Calculated properties

crystal	symmetry	measured	functional	result
Nb2CrRu	P4/mmm	-	r2SCAN meta-GGA	reflectivity at 450 nm 55 %; reflectivity at 550 nm 60 %; reflectivity at 633 nm 65 %; reflectivity at 650 nm 65 %
triclinic TaS2Br2	P-1, No. 2	-	HSE06 hybrid DFT	calculated band gap Eg 2.40 eV
rhombohedral CaAl2O(BO3)2	R-3c, No. 167	-	r2SCAN meta-GGA	first-order pressure coefficient of the electronic gap 32.7 meV/GPa; calculated change in band gap per unit volumetric strain -3.57 eV; calculated rate of change of the minimum vertical gap with the natural logarithm of volume -3.57 eV; K 109 GPa
Mn2CoGaC	P4/mmm	-	r2SCAN meta-GGA	volume-specific absorption cross-section σ_abs/V of a small sphere in H₂O (400–700 nm) 15 μm²/μm³; volume-specific absorption cross-section σ_abs/V of a small sphere in H₂O (700–1350 nm) 7.4 μm²/μm³
orthorhombic Ba2NpS4	Pbam, No. 55	-	r2SCAN+rVV10	average volume per atom 29.3 A^3/atom
InWO2	C2/m	-	r2SCAN+U	G 23.5 GPa; E-modulus 65.0 GPa; lateral contraction ratio ν 0.38; D_calc 9.28 g/cm^3; K 87.0 GPa; universal anisotropic index 19
orthorhombic K2SeO4	Fddd, No. 70	-	r2SCAN meta-GGA	average QTAIM atomic volume of K 20.4 Å³; average QTAIM atomic volume of Se 8.6 Å³; average QTAIM atomic volume of O 19.2 Å³
monoclinic Sr2GeO4	P21/m, No. 11	-	r2SCAN meta-GGA	stiffness matrix element C46 -11.7 GPa
orthorhombic ZrAuGe	Pnma, No. 62	-	r2SCAN meta-GGA	Im ε_inter at ħω = 3 eV 17; Im ε_inter at ħω = 5 eV 10
orthorhombic Cu2SiSe2S	Cmc21, No. 36	-	r2SCAN meta-GGA	a-axis hole mass mh,a 0.53 m_0; hole effective mass along the b axis 0.91 m_0; hole eff. mass (c direction) 1.2 m_0
monoclinic CoF3	C2/m, No. 12	CoF3 (R-3c): formation enthalpy -185 kcal/mol (298 K)	r2SCAN+U+rVV10	formation enthalpy -2.02 eV/atom
NiPd4Pt3	I4/mmm	-	r2SCAN meta-GGA	modulus of the Ni atomic spin moment with SO coupling 1.21 Bohr magnetons; modulus of the Pd atomic spin moment with SO coupling 0.21 Bohr magnetons; total spin mag. moment incl. SO coupling 2.44 μB per formula unit
monoclinic Bi2CoMnO6	C2/c, No. 15	-	r2SCAN+U	6s orbital population per Bi atom (occupied states) 1.8; Bi 6s-band center vs. VBM (occupied states) -8.48 eV; 6p orbital population per Bi atom (occupied states) 1.3; Bi 6p-band center vs. VBM (occupied states) -3.85 eV; 3d orbital population per Co atom (occupied states) 7.1; Co 3d-band center vs. VBM (occupied states) -2.78 eV
tetragonal Sr2YCu2CrO8	P4/mmm, No. 123	-	r2SCAN+U	average volume per atom 11.7 A^3/atom
TiRhGe	P-62m	-	r2SCAN meta-GGA	ρλ along the worst axis 25.0 ×10⁻¹⁶ Ω m²
FrLi2I3	P-4m2	-	r2SCAN+rVV10	DOS effective mass md* of the conduction band 0.32 m_0; NC (300 K) 4.6e+18 cm⁻³; splitting between the lowest and second-lowest conduction bands 0.19 eV; hole effective mass mh* 3.9 m_0; hole DOS mass mdh 8.5 m_0; effective DOS Nv (T = 300 K) 6.2e+20 cm⁻³
orthorhombic Sr2IrPdAl4	Amm2, No. 38	-	r2SCAN meta-GGA	Pd-site Vzz 8.14 ×10²¹ V/m²; EFG asymmetry (Pd) 0.20; magnitude of the Pd quadrupole coupling constant 130 MHz; highest-frequency Pd NQR line 38.7 MHz
tetragonal MgNiZn	I4mm, No. 107	-	r2SCAN meta-GGA	3d orbital population per Ni atom (occupied states) 9.1; mean energy of the filled nickel 3d states measured from the Fermi level -1.66 eV; 3d orbital population per Zn atom (occupied states) 10; mean energy of the filled zinc 3d states measured from the Fermi level -7.45 eV
monoclinic MgSiAsP	Cc, No. 9	-	r2SCAN meta-GGA	stiffness matrix element C46 -0.9 GPa
tetragonal Pd6AuSn	P4/mmm, No. 123	-	r2SCAN meta-GGA	average QTAIM atomic volume of Pd 15.6 Å³; average QTAIM atomic volume of Au 17.6 Å³; average QTAIM atomic volume of Sn 15.1 Å³
tetragonal CaCuZnGe2	I-4m2, No. 119	-	r2SCAN meta-GGA	magnitude of the Cu quadrupole coupling constant 7.49 MHz; highest-frequency Cu NQR line 3.74 MHz; Zn-site Vzz -2.19 ×10²¹ V/m²; EFG asymmetry (Zn) 0.00; magnitude of the Zn quadrupole coupling constant 6.46 MHz; highest-frequency Zn NQR line 1.94 MHz
triclinic ZnB12H12	P-1, No. 2	-	r2SCAN+rVV10	effective mass of electrons 0.64 m_0
rhombohedral Ba4AuSb2	R-3m, No. 166	-	r2SCAN+rVV10	formation enthalpy -1.10 eV/atom
orthorhombic CaInP	Pnma, No. 62	-	HSE06 hybrid DFT	calculated band gap Eg 0.42 eV